[AM05+SOC] MnP-type IrSi [Pnma]: density of states N(E) averaged over approximately EF ± 0.2 eV = 0.405 states/eV per atom
[WC] Cu2AgSn [Fm-3m, no. 225], (001) biaxial strain, ε = +2.25%: density of states N(E) averaged over approximately EF ± 0.2 eV = 0.230 states/eV per atom, ⟨vF⟩ = 11.52 10⁵ m/s, E_strained − E_unstrained = 1.702 meV per atom, mean in-plane stress (negative in compression) = 0.618 GPa
[GGA-PBEsol] PtNiCuAl3 [P3m1, no. 156], cell parameters taken from CoNiCuAl3: density of states N(E) averaged over approximately EF ± 0.2 eV = 0.227 states/eV per atom, unscreened plasma energy averaged over polarisation directions = 6.026 eV, intraband plasma frequency ωp (E ∥ ab) = 6.488 eV, free-carrier plasma energy in the c direction = 4.976 eV, orientationally averaged ρλ figure of merit = 12.38 10⁻¹⁶ Ω m², basal-plane ρλ = 10.72 10⁻¹⁶ Ω m²
[AM05] Ag2I3 [R-3c, no. 167], pressurized to 8 GPa: density of states N(E) averaged over approximately EF ± 0.2 eV = 0.710 states/eV per atom
[r²SCAN] Pt5TlAs [P4/mmm, no. 123]: density of states N(E) averaged over approximately EF ± 0.2 eV = 0.178 states/eV per atom
[WC] murashkoite (FeP), (010) biaxial strain, ε = +2% (remark: doubtful): density of states N(E) averaged over approximately EF ± 0.2 eV = 0.206 states/eV per atom
[revTPSS] CrNbS4 [P-6m2], -0.5% biaxial strain in the (0001) plane (remark: doubtful): density of states N(E) averaged over approximately EF ± 0.2 eV = 0.455 states/eV per atom
[RPBE] PdAu5Sn2 [Pmm2, no. 25]: density of states N(E) averaged over approximately EF ± 0.2 eV = 0.292 states/eV per atom
[GGA-PBE] MgNiZn [Imma], at 3 GPa: density of states N(E) averaged over approximately EF ± 0.2 eV = 0.429 states/eV per atom
[WC] FeCdIn8 [C222, no. 21], +3.6% [010]/[100] shear strain: density of states N(E) averaged over approximately EF ± 0.2 eV = 0.576 states/eV per atom, spin polarisation near the Fermi level = -33.25 %, maximum spin magnetic moment on a single atom = 2.078 Bohr magnetons, E_strained − E_unstrained = 0.847 meV per atom, σ_shear = 0.306 GPa
[WC] cubic ReO3 [Pm-3m], +1.5% biaxial strain in the (110) plane, other dimensions held (remark: doubtful): density of states N(E) averaged over approximately EF ± 0.2 eV = 0.226 states/eV per atom
[GGA-PBE] CsCl-type PdIn, pressurized to 6 GPa: density of states N(E) averaged over approximately EF ± 0.2 eV = 0.350 states/eV per atom, ⟨vF⟩ = 9.979 10⁵ m/s
[PW91] NiAs-type TiS, (0001) biaxial strain, ε = +2.25%: density of states N(E) averaged over approximately EF ± 0.2 eV = 0.693 states/eV per atom, ⟨vF⟩ = 2.818 10⁵ m/s
[GGA-PBEsol] TaTiAl6 [C2/m, no. 12]: density of states N(E) averaged over approximately EF ± 0.2 eV = 0.311 states/eV per atom
[GGA-PBE] NbTi3Si2Ge2 [Pmm2]: density of states N(E) averaged over approximately EF ± 0.2 eV = 0.541 states/eV per atom
[optB88-vdW] SnPt2Te6 [P-3m1]: density of states N(E) averaged over approximately EF ± 0.2 eV = 0.476 states/eV per atom
[r²SCAN] L21 TiCo2Mn (remark: doubtful): density of states N(E) averaged over approximately EF ± 0.2 eV = 0.349 states/eV per atom, ⟨vF⟩ = 4.036 10⁵ m/s, spin polarisation near the Fermi level = 78.50 %, Hill-averaged shear modulus GH = 95.74 GPa, Young's modulus (Voigt–Reuss–Hill average) = 240.6 GPa, C11 = 256.0 GPa
[optB86b-vdW] ordered Zr0.5Ti0.5 [P-3m1, no. 164]: density of states N(E) averaged over approximately EF ± 0.2 eV = 1.062 states/eV per atom, ⟨vF⟩ = 2.459 10⁵ m/s
[GGA-PBEsol] RuCo5Ni [Cm, no. 8], uniaxial strain ∥ [010]: +2.4%: density of states N(E) averaged over approximately EF ± 0.2 eV = 1.473 states/eV per atom, spin polarisation near the Fermi level = -39.54 %, maximum spin magnetic moment on a single atom = 1.749 Bohr magnetons
[GGA-PBE] FePtPdNi [Pmmm, no. 47], +2% strain along the [001] axis, no transverse cell relaxation: density of states N(E) averaged over approximately EF ± 0.2 eV = 0.837 states/eV per atom, ⟨vF⟩ = 3.033 10⁵ m/s, spin polarisation near the Fermi level = -58.51 %, maximum spin magnetic moment on a single atom = 3.173 Bohr magnetons, E_strained − E_unstrained = 4.369 meV per atom, longitudinal stress in uniaxial tension (+) or compression (−) = 5.171 GPa
[GGA-PBEsol] Pd2Si [P6_3/mmc, no. 194], pressurized to 20 GPa: density of states N(E) averaged over approximately EF ± 0.2 eV = 0.394 states/eV per atom
[PBE+D4] CuZn [R-3m, no. 166]: density of states N(E) averaged over approximately EF ± 0.2 eV = 0.275 states/eV per atom, ⟨vF⟩ = 11.52 10⁵ m/s
[GGA-PBE] NbWO4 [Cmmm]: density of states N(E) averaged over approximately EF ± 0.2 eV = 0.500 states/eV per atom
[LDA] TiMoS4 [P2/m, no. 10], (001) biaxial strain, ε = +3%: density of states N(E) averaged over approximately EF ± 0.2 eV = 0.641 states/eV per atom, E_strained − E_unstrained = 19.01 meV per atom, mean in-plane stress (negative in compression) = 5.366 GPa